Compound  Case  Theory  Remark  Shortest adsorbate–surface Ru–H distance [angstrom]  Largest Δr(Ru–C) upon adsorption [angstrom]
Ru(EtCp)2 adsorbed on hydroxylated anatase TiO2(001), with 4.7 terminal OH per nm²  molecular adsorbate, areal density 0.78 nm⁻²  r2SCAN+rVV10  the real surface's reconstruction is left out  2.46  0.017